DFT results

We ran M11 on tetragonal CaGeP2 [I-42d] and found that its theoretical smallest direct gap is 6.125 eV. We ran PET-MAD-S 1.6 (machine-learned potential) on orthorhombic Rh2Sn3Pb [Fmm2] (external pressure of 6 GPa) and found that its volume is 19.3 Å³/atom. We ran GGA-PBEsol on orthorhombic Ba2Mg2AlGa5 [C222] (remark: doubtful: it relaxed to a cell whose proportions differ from the given one's by over 8%) and found that its bulk modulus is 49 GPa. We ran r2SCAN+rVV10 on rhombohedral Ta3NbSe8 [R-3m] (remark: doubtful: it includes the strain energy of another functional's geometry) and found that its energy of mixing from TaSe2 and NbSe2 in the R-3m structure is -2.123 meV/atom. When tetragonal Pt4Se3S [I-42m] is calculated with GGA-PBEsol, the shear modulus (Hill average) is 24.70 GPa, the Young's modulus (Hill average) is 69.55 GPa, the highest zone-centre vibration of the computed cell is 380.1 cm⁻¹ and the Poisson's ratio (Hill average) is 0.408. We ran evGW@r2SCAN on monoclinic Tl3TeBr [C2/m] (+3% biaxial strain in (100), no Poisson relaxation) and found that its theoretical smallest direct gap is 1.471 eV. When tetragonal LuZr4 [I4/m] is calculated with r²SCAN (remark: doubtful), the resistivity from phonons at 300 K (in the basal plane) is 76.24 μΩ cm, the resistivity from phonons at 300 K (along c) is 78.53 μΩ cm, the electron-phonon coupling constant λ is 1.364 and the electrons' mean free path at 300 K is 1.426 nm. When monoclinic TaWB2 [C2] is calculated with r2SCAN+SOC, the density of states within about 0.4 eV of the Fermi level is 0.315 states/eV per atom. We ran GGA-PBEsol on cubic CsInH4 [F-43m] and found that its elastic constant C44 is 3.48 GPa, its Poisson's ratio (Hill average) is 0.237, its longitudinal speed of sound in a polycrystal is 2.164 km/s, its transverse speed of sound in a polycrystal is 1.271 km/s and its elastic Debye temperature is 151.6 K. When tetragonal TmLa2O4I [P4/mmm] is calculated with HSEsol, the largest spin moment on one atom is 1.974 μB. When La3TaO7 [C2221] is calculated with r²SCAN, the volume is 15.2 Å³/atom. We ran GGA-PBEsol on monoclinic Li5HBr3F [Cm] (remark: doubtful) and found that its mean electron effective mass is 1.17 m_e.